Computed values

With optB88-vdW//rev-vdW-DF2, we obtain for C2H2(ads) on NiAl(110) with Al/Ni termination (remark: the same calculation in rev-vdW-DF2 missed its lab check) an E_ads (negative if bound) of -2.06 eV and a formation energy referenced to gas-phase CH4 and H2 of 2.37 eV.
With B2GP-PLYP-D3(BJ)//ωB97X-D3(BJ), we obtain for the gas-phase dissociative electron attachment e⁻ + Zr(vinyl)4 → Zr(vinyl)3⁻ (rearranged) + C2H3 (remark: not checked against measurements; a ground state's spin is unsure) a thermodynamic energy threshold E_thr at 0 K of 2.82 eV.
With r2SCAN+rVV10, we obtain for one Ar atom in glassy Al2SiO5 (most stable location in one simulation box, center-to-nearest-atom distance in undisturbed glass: 2.48 Å, shortest contact: Ar···O 2.80 Å) (remark: not checked against measurements; a learned potential made the glass; bonds of the glass change; counted from a lower form of the glass) a gas insertion energy E_ins (w.r.t. the free gas, negative for binding) of 0.59 eV and a zero-point energy correction to the solution energy of 0.03 eV.
With optB88-vdW//r2SCAN+rVV10, we obtain for MoCl5 adsorbed on a full inhibitor layer of (dimethylamino)trimethylsilane (bound by SiMe3(NMe2) + H* → SiC3H9* + C2H7N; 2.8 per nm²), less one molecule per cell, on amorphous SiO2 film surface with an areal OH density of 4.1/nm² (1.45 nm² supercell) (remark: not checked against measurements; one patch of a glass that a learned potential made; the slab has a lower form) a molecular adsorption energy, E(surface + molecule) − E(surface) − E(molecule) of -0.86 eV.
With r2SCAN meta-GGA, we obtain for silicon (space group Fd-3m) with a substitutional aluminum concentration of 1.5×10²¹ atoms/cm³ (3.12 at.%) (without spin-orbit coupling, periodic arrangement of neutral dopant atoms, undoped bulk r2SCAN cell dimensions) (remark: not checked against measurements) a Fermi level depth below the valence band maximum (undoped host, rigid-band approximation, same hole concentration) of 0.396 eV and a rigid-band density of states at the Fermi level of the undoped host at the same hole concentration of 6.3e+21 per eV per cm³.
Calculations on the gas-phase reaction Al(CH3CH(CH2)CH3)2Cp → Al(CH3CH(CH2)CH3)2 + Cp with r2SCAN-D4//PBE0-D3(BJ) (remark: not checked against measurements) yield a ΔrH(298 K) of 322.2 kJ/mol.
Calculations on perovskite SrTiO3:La,Al (4 La_Sr + 4 Al_Ti per 8 f.u.) (Cc structure, single quasi-random supercell, no applied stress, pseudo-cubic axes a, b, c from shortest to longest) with DFT-LDA (remark: the same calculation in r2SCAN+rVV10 missed its lab check; omits the quantum motion that keeps real SrTiO3 non-polar) yield a soft-mode frequency along the a axis of 182 cm-1, a frequency of the b-polarised soft phonon of 152 cm-1, a polar soft-mode frequency ωSM along c of 152 cm-1, a fraction of the a-axis ionic permittivity due to the soft mode of 0.25, a relative weight of the soft mode in the phonon part of the permittivity (E ∥ b) of 0.20 and a soft-mode fraction of the ionic dielectric constant along c of 0.20.
With CCSD(T)//ωB97X-D3(BJ), we obtain for the gas-phase ion-pair formation e⁻ + ZrCpH → ZrH⁺ + Cp⁻ + e⁻ (remark: not checked against measurements) a thermodynamic energy threshold E_thr at 0 K of 9.70 eV.
Calculations on interstitial H near the interface of monoclinic HfO2(001) on amorphous SiO2 (2.3 Å into the monoclinic HfO2 from interface 2, bonded to 1 O at charge +1, bonded to 2 Hf at charge -1) with HSE06 hybrid DFT (remark: one site in one model; one charge is only metastable; its depth differs with its charge; this method missed its lab check; includes rebonding) yield an optical charge-transition level (0 → +1) above EV of m-HfO2 of 0.81 eV, a lattice relaxation energy following the vertical 0 → +1 transition of 5.62 eV and an offset ΔQ of the potential energy minima in the configuration coordinate diagram, +1/0 of 3.9 amu^½ Å.
Calculations on the reactant complex of the gas-phase abstraction Zn(CH3)2 + H → Zn(CH2)(CH3) + H2 (doublet) with PW6B95-D3(BJ)//ωB97X-D3(BJ) (remark: not checked against measurements) yield a relative enthalpy ΔH at 298 K (isolated reactants taken as zero) of -33.2 kJ/mol.
Calculations on the copper interstitial in zinc-blende boron arsenide (best-case growth conditions for incorporation, μ_Cu = -0.09 eV with the elemental standard state as zero) with r2SCAN with HSE06 band edges + a hydrogenic model with r2SCAN's band mass (remark: a lower state may be missing; not checked against measurements) yield a ΔEf(q = 0) with the Fermi energy at the VBM of 4.56 eV.
With HSE06 on r2SCAN geometries, we obtain for the nearest metal to an H on metal at an O vacancy holding one H (charge +1) in amorphous InGaZnO4 (cooled at 3 K/ps) (remark: such values missed their lab check; a learned potential made the glass; most sites include a lasting rearrangement of the glass) a gallium-71 quadrupolar coupling magnitude C_Q averaged across 9 sites where the atom is gallium of 17.3 MHz, a ⁷¹Ga QCC magnitude (C_Q), min. of 9 sites where the metal is Ga of 10.7 MHz, a largest magnitude of the ⁷¹Ga quadrupole coupling constant C_Q over 9 sites where the metal is Ga of 22.9 MHz and a 1σ width of the distribution of ⁷¹Ga quadrupolar coupling magnitudes C_Q over 9 sites where that atom is gallium of 3.9 MHz.
With r2SCAN meta-GGA, we obtain for a Ga atom (bonded to 4 O; 2.69 Å from the defect) at an O vacancy (charge +2; the missing O was bonded to 1 In, 1 Ga and 1 Zn; nearest metals Zn at 2.3 Å, Ga at 2.7 Å, In at 3.0 Å, In at 3.1 Å and Ga at 3.4 Å) in non-crystalline In–Ga–Zn oxide with [In]:[Ga]:[Zn] = 2:1:2 (remark: not checked against measurements; a learned potential made the glass; without the cell's charged background, about 0.2 eV higher per unit of positive charge; with the core hole its sign may differ) a ΔEB(Ga 1s, initial state) with respect to the pristine-film Ga average of 0.31 eV and an initial-state ΔBE(Ga 1s) vs. the same atom without the defect of 0.50 eV.
Calculations on a free-standing (101) slab of polar orthorhombic (Pca21) HfO2 with 8 cation layers (polar c direction, ε∥ = +3% (biaxial), both faces bare) with PBEsol on r2SCAN+rVV10 geometries (remark: not checked against measurements; includes the effect of the field from its faces' net charge; it may have no barrier to the lower form; only metastable) yield a (E_slab − N·E_bulk)/(2A), with E_bulk at the same strain as the slab of 1.746 J/m² and an E − E_bulk(monoclinic P21/c, unstrained) of 650.0 meV per cation.
With rev-vdW-DF2, we obtain for F–P bond cleavage in adsorbed PF, leaving F* and P*, on CoAl(110) with mixed Al/Co termination (remark: this method missed its lab check; the saddle is mainly another motion than the bond's breaking) an activation barrier relative to the adsorbed reactant of 0.16 eV.
With r2SCAN meta-GGA, we obtain for an O vacancy near the interface of HfO2/SiO2 on Si(001) (0.3 Å into the Si from interface 1, the upper (001) face of Si against SiO2, total charge 0, reaction: Si-Si + HF → Si-F + H-Si) (remark: one path at one site in one model; only H's modes are counted; not checked against measurements) a zero-point energy of the transition state minus that of the reactant state, with hydrogen of -0.152 eV, a change in forward barrier height due to zero-point energy, deuterated of -0.107 eV, a zero-point contribution to the barrier of the back reaction with hydrogen of -0.071 eV, a ΔZPE‡_rev (D) of -0.050 eV, a ZPE correction to ΔE_rxn with ordinary hydrogen (protium) of -0.081 eV and a zero-point vibrational energy (ZPVE) correction to the energy of reaction, deuterium case of -0.057 eV.